Simulation summary

Task: estimate the r2SCAN+SOC result for Ag₄MgCaSe₈ (space group I-4) (remark: doubtful: the cell and its end members may not have kept one structure).
Answer: energy of mixing from CaAg2Se4 and MgAg2Se4 in the I41/a structure 2.671 meV/atom